## decomposition step of surface-bound cyclic C(CH2CH3)CH2CH2CH2CH to cyclic C(CH2CH3)CH2CH2CHCH plus adsorbed H on Mo(110)
harmonic transition-state theory on r²SCAN+rVV10//rev-vdW-DF2 results
remark: the same calculation in rev-vdW-DF2 missed its lab check on barriers
log10 of the forward rate constant in s⁻¹ (200 °C): 10.5
log10 of the forward rate constant in s⁻¹ (300 °C): 11.0
log10 of the forward rate constant in s⁻¹ (400 °C): 11.3
log10 of the backward rate constant in s⁻¹ (300 °C, per site at unit coverages): 4.3
log10 of the reaction probability per collision from the gas (300 °C): 0.0

## O vacancy in the vicinity of the a-SiO2/a-HfO2 interface (model no. 2), 1.0 Å into the amorphous HfO2 from interface 1, total charge +1, reaction: H in the O vacancy → the vacancy + H on a nearby anion
HSE06 results
remark: one path at one site in one model; not checked against measurements
forward barrier: 2.48 eV
reverse barrier: 0.19 eV
reaction energy (final less initial state): 2.29 eV